First-principles data

| compound | symmetry | case | functional | remark | result | measured |
|---|---|---|---|---|---|---|
| AgRb2Cl7 | I4/mmm | - | HSE | - | calculated Eg 1.64 eV | - |
| VRbF6 | R-3m | - | DFT-LDA | - | orientationally averaged effective hole mass (harmonic average) 3.526 m_e | - |
| K2Na2OSe | P4mm | -1.6% biaxial strain in the (100) plane | PET-OMat-S (machine-learned potential) | - | volume 23.0 A^3/atom | - |
| PtCdAgZn | P4mm | - | PET-MAD-S 1.6 (machine-learned potential) | - | volume 16.8 A^3/atom | - |
| NbScO4 | C2/c | - | r²SCAN | - | Sc-site bond length averaged over the 8 nearest neighbours 2.233 Å | - |
| GaAl3BAs5 | R3m | - | GGA-PBEsol | - | softest optical mode frequency at q = 0 (negative if unstable) 46.04 cm⁻¹ | - |
| ZnS | R3m | +1.5% isotropic strain within the (0001) plane | HSE | - | perpendicular strain ε⊥ along the (0001) normal -0.892 % | - |
| CdCa2I6 | C2/m | - | r2SCAN+D3(BJ) | - | lattice parameter along the a axis 15.95 Å; unit-cell parameter b 4.391 Å; c-axis lattice parameter 10.36 Å; crystallographic density Dx 4.501 g/cc; mean nearest-neighbour distance 3.065 Å; cell angle beta (conventional cell) 104.1 ° | - |
| Zn3V | Pm-3m | - | r²SCAN | - | mean density of states in a window of roughly ±0.2 eV centred on EF 0.464 states/eV per atom; average Fermi velocity 3.867 10⁵ m/s; direction-averaged Drude plasma frequency 4.029 eV; (ρλ)_avg over directions 14.15 10⁻¹⁶ Ω m² | - |
| PbZn2GeP4 | I-4 | - | r²SCAN | - | crystallographic density Dx 5.084 g/cc; mean nearest-neighbour distance 2.386 Å; lattice parameter along the a axis 5.587 Å; c-axis lattice parameter 11.19 Å; average distance between Ge and its 4 nearest neighbours 2.348 Å; average distance between Pb and its 4 nearest neighbours 2.595 Å | - |
| Al3P2As | I-4m2 | +1.5% biaxial strain in the (001) plane | PET-OMat-S (machine-learned potential) | - | volume 22.0 A^3/atom | - |
| Hf8Al3Pb | P422 | - | HSE | - | E_form -0.28 eV/atom | - |
| ZrVAs2 | P63mc | - | optB88-vdW | not the ground state | mean density of states in a window of roughly ±0.2 eV centred on EF 0.989 states/eV per atom; spin polarization P close to the Fermi level 52.08 %; largest single-site spin moment (m_max) 1.880 μB | - |
| AuCaAs | I4_1md | - | HSE | doubtful: it includes the strain energy of another functional's geometry | E_form -0.86 eV/atom | - |
| Al3As2Sb | Imm2 | - | HLE17 | - | calculated minimum direct band gap 1.747 eV | - |
| InPt2Sc | P6_3/mmc | - | r²SCAN | - | phonon-induced electrical resistivity parallel to the basal plane at 300 K 21.41 micro-ohm cm; c-axis ρe-ph at 300 K 31.30 micro-ohm cm; λep 0.431; 300 K electron mean free path 6.343 nm | - |
| La2CdSiO6 | R-3 | - | GGA-PBEsol | - | C33 263.2 GPa; C44 31.23 GPa; νH 0.375; polycrystalline longitudinal sound velocity 5.582 km/s; polycrystalline transverse sound velocity 2.495 km/s; Debye temperature ΘD from the average sound velocity 364.2 K | - |
| Au3Ba2Ge | Pmm2 | - | GGA-PBEsol | - | softest optical mode frequency at q = 0 (negative if unstable) 46.20 cm⁻¹ | - |
| orthorhombic SiS2 | - | uniaxial [010] strain of -1.5% | r2SCAN+D3(BJ) | - | maximum distance from S to its first-shell neighbors 2.129 Å | - |
| TaW2MoP4 | P3m1 | - | r²SCAN | - | resistivity ρ at 300 K 18.8 micro-ohm cm | - |
| Rb2Na2MgZn3As4 | Fmm2 | - | GGA-PBEsol | - | B0 25 GPa | - |
| InYGe2O7 | C2 | - | HISS | - | calculated minimum direct band gap 5.794 eV | - |
| MoHgF6 | R-3m | - | HSE | - | calculated minimum direct band gap 0.946 eV | - |
| B1 NbC | - | uniaxial [111] strain of +2.25% | optB88-vdW | - | softest optical mode frequency at q = 0 (negative if unstable) 494.8 cm⁻¹ | - |
| WMo | R3 | - | GGA-PBEsol | - | phonon-induced electrical resistivity parallel to the basal plane at 300 K 17.88 micro-ohm cm; c-axis ρe-ph at 300 K 17.81 micro-ohm cm; λep 0.342; 300 K electron mean free path 7.603 nm | - |
| Ti2ZrS3H3Br3 | Cm | - | HSE06+D3 | - | calculated Eg 2.04 eV | - |
| RbBrF2 | R-3m | - | HSE | - | volume 27.8 A^3/atom | - |
| PtK2S2 | Cmc2_1 | - | SCAN0 | - | calculated minimum direct band gap 3.900 eV | - |
| RbNbSe3 | Cmc21 | +1% biaxial strain in the (001) plane | GGA-PBEsol | - | E(ε) − E(0) 0.705 meV atom⁻¹; average in-plane stress (σxx + σyy)/2 (tensile > 0) 0.385 GPa | - |
| Pd3TeS2Se3 | P3m1 | - | r2SCAN+D3(BJ) | without LO-TO splitting | highest-frequency Γ mode without LO–TO splitting 294 cm⁻¹ | - |
| antiperovskite SnCa3O | - | uniaxial [111] strain of -3% | r²SCAN | - | lattice parameter along the a axis 4.785 Å; crystallographic density Dx 3.866 g/cc; mean nearest-neighbour distance 2.583 Å; distance from tin to the closest atom in its first coordination shell 3.344 Å; maximum distance from Sn to its first-shell neighbors 3.423 Å; mean lateral strain ε_lat 0.479 % | unstrained SnCa3O (antiperovskite, Pm-3m): a = 4.834 Å |
| Ra4As3PH4 | R3m | - | PET-MAD-S 1.6 (machine-learned potential) | - | volume 27.3 A^3/atom | - |